First-principles data

NbMnCoIr (Pmmm) | r2SCAN | unscreened plasma energy of free electrons 4.60 eV | least unscreened plasma energy over polarisations 3.89 eV | lowest plasmon 14.98 eV | sunlight absorbed by an opaque piece 44 % | daylight through a 10 nm film 17 % | width of hyperbolic range 0.00 eV
monoclinic Co(OH)2 (C2/m, no. 12) | r2SCAN+U+rVV10 | elastic constant (C11) 157 GPa | elastic constant (C12) 71.4 GPa | elastic constant (C13) 29.6 GPa | elastic constant (C22) 160 GPa | elastic constant (C23) 30.8 GPa | elastic constant (C33) 80.0 GPa
tetragonal La4Sn2As (I-42d, no. 122) | r2SCAN | mean spins with what they induce (La) 0.18 μB
orthorhombic Ba2MnZrTe5 (Cmc21, no. 36) | r2SCAN+rVV10 shifted to the HSE06 gap | calculated onset above band gap 0.34 eV | onset of direct absorption at 10 per μm 1.78 eV | direct absorption at 589 nm 24 per μm | efficiency of an ideal solar cell 0.5 μm thick by direct absorption 17.9 %